LiCuIn$_4$As$_2$S$_4$ in Pmn2$_1$ by r2SCAN → volume 24 Å³ per atom
CaO, silicon at the oxygen position, on 1 of 16 sublattice sites by r2SCAN → net spin moment of the cell 2 μB
Co$_2$Pt$_2$Cu in Imm2 by SevenNet-0 (machine-learned potential) → lowest optical phonon at the zone centre (negative if imaginary) 45.87 cm⁻¹
Ag2In2GeO6 in C2/m by HSE06 → formation energy -1.2 eV per atom
Fe$_2$CoNi$_4$ in I4/mmm by r2SCAN → density of states within about 0.4 eV of the Fermi level 0.938 states/eV per atom, spin polarisation near the Fermi level -69.91 %, largest spin moment on one atom 2.785 μB
BaSnNb$_2$O$_8$ in C2/m by HSE06 → calculated smallest direct gap 6.114 eV
triclinic W2CrTeO12 in P1, neutral O self-interstitial, 32-atom supercell by r2SCAN+rVV10 → calculated widest gap near the Fermi level 0.532 eV, calculated gap between filled and empty levels 0.532 eV
ZnCd$_4$Se$_2$S$_3$ in C2 by Stillinger-Weber (force field) → volume 25 Å³ per atom
Na$_2$LiRhH$_6$ in Fm-3m, (110) surface plane, film 7.6 angstroms in thickness by LDA (remark: doubtful: it includes the strain energy of another functional's geometry) → surface energy 0.6 J/m²
AgNiO$_2$ in C2/c, (001) surface plane, film 9.9 angstroms in thickness by LDA → calculated band gap 0.0 eV
KReO$_4$ in C2/c by GW (G0W0 from r2SCAN) → calculated widest gap near the Fermi level 7.078 eV, calculated gap between filled and empty levels 7.078 eV
Y$_2$NiF$_8$ in C2/m by PBEsol → largest spin moment on one atom 1.677 μB
Sc$_3$Mo$_4$ in I4/mmm, (101) surface plane, film 9.4 angstroms in thickness by optB88-vdW → work function 3.1 eV
SrAuCuSi2 in I-4m2 by PET-OMAD-S (machine-learned potential) → formation energy -0.5 eV per atom
Ba3In2Sb4 in C2/m by AM05 → density of states within about 0.4 eV of the Fermi level 0.206 states/eV per atom
Zn$_2$SiO$_4$ phase II, molybdenum at the silicon position, on 1 of 6 sublattice sites by HSE06 → lattice constant a 7.056 Å, lattice constant c 6.584 Å, mean distance from the doped site to its 4 nearest neighbours 1.901 Å, change in volume per atom 2.500 %